| Crystal | Symmetry | System | Method | Remark | 3D migration energy barrier Em without zero-point correction [eV] | Em for 3D diffusion (incl. r2SCAN ZPE) [eV] |
|---|---|---|---|---|---|---|
| TaN | P-6m2, no. 187 | Cl diffusing interstitially, resting state: Cl_N + kicked-out N | RPBE on rescaled r²SCAN geometries | not checked against measurements; the small cell strains the interstitial, raising its energy; the small cell strains the saddle, raising its energy; a lower path may have been missed; reaching this path from the most stable site may cost more | 4.21 | 4.19 |